Simulation summary

Crystal, System, Method, Remark, Isotropic ¹H hyperfine coupling a [MHz], Axial ¹H hyperfine coupling b (A∥ = a + 2b) [MHz], Net spin on the atom (in its Voronoi cell) [electrons]
theta-aluminium oxide, "Mg_Al–H_i pair, charge -1, spin 1/2, on the Al site with 6 O at a mean 1.93 Å, about C1 symmetry, nucleus: H with 1 O at 1.43 Å, part of the defect and with the most spin", PBEsol on HSE06 geometries, this charge is never the stable one, 700, 11.6, 0.465
hafnon (hafnium orthosilicate), "La_Hf–H_i pair, charge +1, spin 1/2, about C1 symmetry, nucleus: H with 1 O at 0.99 Å and 1 La at 2.64 Å, part of the defect, 6.73 Å from the atom with the most spin", DD-PBE0 on HSE06 geometries, the defect's images may have set the spin's place, 0.00, 0.29, 0.000